When Zr2Co3Pt3 (space group Pmmm) is calculated with DFT (r2SCAN), the EFG tensor eigenvalue V_zz for Zr is 1.58 ×10²¹ V/m², the Zr quadrupolar asymmetry parameter η_Q is 0.97, the Zr quadrupolar coupling magnitude is 6.72 MHz and the highest NQR transition frequency for Zr is 1.79 MHz. We ran DFT (r2SCAN) on ScZr4S8 (space group R-3m) and found that its EFG tensor eigenvalue V_zz for Sc is 0.74 ×10²¹ V/m², its Sc quadrupolar asymmetry parameter η_Q is 0.00, its Sc quadrupolar coupling magnitude is 3.96 MHz and its highest NQR transition frequency for Sc is 0.848 MHz. When Pt5CdP (space group P4/mmm) is calculated with DFT (r2SCAN), the EFG tensor eigenvalue V_zz for Cd is 1.53 ×10²¹ V/m², the Cd quadrupolar asymmetry parameter η_Q is 0.00, the EFG tensor eigenvalue V_zz for P is 1.24 ×10²¹ V/m² and the P quadrupolar asymmetry parameter η_Q is 0.00. When ErFeO3 (space group Pnma) is calculated with r2SCAN+U, the EFG tensor eigenvalue V_zz for Fe is 1.46 ×10²¹ V/m² and the Fe quadrupolar asymmetry parameter η_Q is 0.97. We ran DFT (r2SCAN) on CaTaNbO6 (space group P-31c) and found that its EFG tensor eigenvalue V_zz for Ca is -0.07 ×10²¹ V/m², its Ca quadrupolar asymmetry parameter η_Q is 0.00, its Ca quadrupolar coupling magnitude is 0.069 MHz, its highest NQR transition frequency for Ca is 0.015 MHz, its EFG tensor eigenvalue V_zz for Ta is 8.02 ×10²¹ V/m² and its Ta quadrupolar asymmetry parameter η_Q is 0.00. When La2Ni2In (space group P4/mbm) is calculated with DFT (r2SCAN), the EFG tensor eigenvalue V_zz for La is -3.41 ×10²¹ V/m², the La quadrupolar asymmetry parameter η_Q is 0.74, the La quadrupolar coupling magnitude is 17.0 MHz, the highest NQR transition frequency for La is 3.43 MHz, the EFG tensor eigenvalue V_zz for Ni is 6.07 ×10²¹ V/m² and the Ni quadrupolar asymmetry parameter η_Q is 0.05. We ran r2SCAN+rVV10 on Fr2ICl (space group R-3m) and found that its EFG tensor eigenvalue V_zz for Fr is 1.62 ×10²¹ V/m², its Fr quadrupolar asymmetry parameter η_Q is 0.00, its EFG tensor eigenvalue V_zz for I is 2.56 ×10²¹ V/m², its I quadrupolar asymmetry parameter η_Q is 0.00, its I quadrupolar coupling magnitude is 42.6 MHz and its highest NQR transition frequency for I is 12.8 MHz. When LaYAsSe (space group R3m) is calculated with r2SCAN+rVV10, the EFG tensor eigenvalue V_zz for La is -0.41 ×10²¹ V/m², the La quadrupolar asymmetry parameter η_Q is 0.00, the La quadrupolar coupling magnitude is 2.06 MHz, the highest NQR transition frequency for La is 0.442 MHz, the EFG tensor eigenvalue V_zz for Y is 0.53 ×10²¹ V/m² and the Y quadrupolar asymmetry parameter η_Q is 0.00. When C12H18NiO4 (space group P-1) is calculated with r2SCAN+rVV10, the EFG tensor eigenvalue V_zz for Ni is -18.9 ×10²¹ V/m², the Ni quadrupolar asymmetry parameter η_Q is 0.46, the Ni quadrupolar coupling magnitude is 74.1 MHz and the highest NQR transition frequency for Ni is 38.3 MHz. We ran DFT (r2SCAN) on FeIrSi (space group Pnma) and found that its EFG tensor eigenvalue V_zz for Fe is -4.89 ×10²¹ V/m², its Fe quadrupolar asymmetry parameter η_Q is 0.65, its EFG tensor eigenvalue V_zz for Si is 2.76 ×10²¹ V/m² and its Si quadrupolar asymmetry parameter η_Q is 0.42. When Hf2Ti3N4 (space group P-3m1) is calculated with DFT (r2SCAN), the EFG tensor eigenvalue V_zz for Hf is -2.20 ×10²¹ V/m², the Hf quadrupolar asymmetry parameter η_Q is 0.00, the Hf quadrupolar coupling magnitude is 179 MHz and the highest NQR transition frequency for Hf is 38.3 MHz. When Mg6Pd16Si7 (space group Fm-3m) is calculated with DFT (r2SCAN), the EFG tensor eigenvalue V_zz for Mg is 0.99 ×10²¹ V/m², the Mg quadrupolar asymmetry parameter η_Q is 0.00, the Mg quadrupolar coupling magnitude is 4.76 MHz and the highest NQR transition frequency for Mg is 1.43 MHz. We ran DFT (r2SCAN) on ZnGa6Al2 (space group P-6m2) and found that its EFG tensor eigenvalue V_zz for Al is 0.78 ×10²¹ V/m², its Al quadrupolar asymmetry parameter η_Q is 0.00, its Al quadrupolar coupling magnitude is 2.77 MHz and its highest NQR transition frequency for Al is 0.831 MHz. When ScMgInGa (space group Pmmm) is calculated with DFT (r2SCAN), the EFG tensor eigenvalue V_zz for Ga is 6.69 ×10²¹ V/m², the Ga quadrupolar asymmetry parameter η_Q is 0.90, the Ga quadrupolar coupling magnitude is 27.7 MHz and the highest NQR transition frequency for Ga is 15.6 MHz. When Fe2Pd6Ga (space group Fmmm) is calculated with DFT (r2SCAN), the EFG tensor eigenvalue V_zz for Fe is 2.22 ×10²¹ V/m², the Fe quadrupolar asymmetry parameter η_Q is 0.25, the EFG tensor eigenvalue V_zz for Ga is -0.10 ×10²¹ V/m², the Ga quadrupolar asymmetry parameter η_Q is 0.87, the Ga quadrupolar coupling magnitude is 0.410 MHz and the highest NQR transition frequency for Ga is 0.229 MHz. When W3Mo3Al2 (space group R32) is calculated with DFT (r2SCAN), the EFG tensor eigenvalue V_zz for Al is -0.01 ×10²¹ V/m².